GGA-PBEsol run on lanthanum lutetium oxide (No. 156), +0.75% biaxial strain in the (0001) plane finished: lowest optical phonon at the zone centre (negative if imaginary) = 99.70 cm⁻¹, mean electronic relative permittivity = 4.605
GGA-PBEsol run on BaIn2Si2 (No. 99) finished: lowest optical phonon at the zone centre (negative if imaginary) = 53.05 cm⁻¹